## gallium(III) arsenide (No. 216), in shear on (111) along [1-10], other stresses relaxed
DFT (PBEsol) results
shear stress (true) at 1.4% applied shear strain: 0.50 GPa
shear stress (true) at 3.5% applied shear strain: 1.23 GPa
shear stress (true) at 7% applied shear strain: 2.41 GPa
shear stress (true) at 10.5% applied shear strain: 3.47 GPa
shear stress (true) at 14% applied shear strain: 4.40 GPa
shear stress (true) at 17.5% applied shear strain: 5.14 GPa

## germanium monotelluride (No. 160), polar rhombohedral structure, in shear on (11-20) along [-1101], other stresses relaxed
r2SCAN meta-GGA results
remark: the structure may change to another form before the highest stress
shear stress (true) at 12.2% applied shear strain: 2.70 GPa
shear stress (true) at 14% applied shear strain: 2.55 GPa

## copper (No. 225), in shear on (110) along [001], other stresses relaxed
r2SCAN meta-GGA results
remark: past the first instability in r2SCAN
shear stress (true) at 17.5% applied shear strain: 13.7 GPa

## Pd2Si (P-62m), Fe2P-type structure, in shear on (0001) along [-12-10], other stresses relaxed
DFT (PBEsol) results
shear stress (true) at 1.4% applied shear strain: 1.53 GPa
shear stress (true) at 3.5% applied shear strain: 3.77 GPa
shear stress (true) at 7% applied shear strain: 7.20 GPa
shear stress (true) at 10.5% applied shear strain: 9.77 GPa
shear stress (true) at 12.2% applied shear strain: 10.7 GPa
shear stress (true) at 14% applied shear strain: 11.2 GPa

## tungsten diselenide (No. 194), 2H polytype, in shear on (0001) along [2-1-10], other stresses relaxed
optB88-vdW results
shear stress (true) at 1.4% applied shear strain: 0.16 GPa
shear stress (true) at 3.5% applied shear strain: 0.39 GPa
shear stress (true) at 5.2% applied shear strain: 0.48 GPa
shear stress (true) at 6.1% applied shear strain: 0.50 GPa
shear stress (true) at 7% applied shear strain: 0.52 GPa
shear stress (true) at 7.9% applied shear strain: 0.50 GPa

## tantalum mononitride (No. 189), ε-phase structure, in shear on (11-20) along [0001], other stresses relaxed
DFT (PBEsol) results
shear stress (true) at 1.4% applied shear strain: 2.84 GPa
shear stress (true) at 3.5% applied shear strain: 7.07 GPa
shear stress (true) at 7% applied shear strain: 13.8 GPa
shear stress (true) at 10.5% applied shear strain: 19.7 GPa
shear stress (true) at 14% applied shear strain: 24.5 GPa
shear stress (true) at 17.5% applied shear strain: 26.7 GPa

## RuO2 (P42/mnm), rutile-type structure, in shear on (010) along [001], other stresses relaxed
r2SCAN meta-GGA results
remark: run without spin, though a magnetic state lies lower at the highest stress; past the peak, where the crystal may have given way; past the first instability in r2SCAN
shear stress (true) at 27.6% applied shear strain: 25.5 GPa

## Rh2Si (No. 62), Co2Si-type structure, axes b < a < c, in shear on (010) along [100], other stresses relaxed
DFT (PBEsol) results
shear stress (true) at 14% applied shear strain: 13.5 GPa
shear stress (true) at 14.9% applied shear strain: 13.2 GPa
shear stress (true) at 15.8% applied shear strain: 12.9 GPa
shear stress (true) at 17.5% applied shear strain: 12.4 GPa